C8H24Br2N4 [P21/c] by r²SCAN+rVV10 → shortest H–N distance 1.02 angstrom, shortest C–H distance 1.09 angstrom, shortest H–Br distance 2.30 angstrom
Ba2Zn4In3Ge [P-4m2] by DFT-r2SCAN (remark: metallic, and in good metals electrons carry most of the heat) → ratio of bulk modulus to shear modulus 2.49, longitudinal sound velocity v_L 3.38 km s⁻¹, transverse wave speed c_T 1.73 km s⁻¹, mean sound velocity v_m 1.94 km s⁻¹, Debye temperature θ_D 198 K, κ_L,min 0.45 W/m-K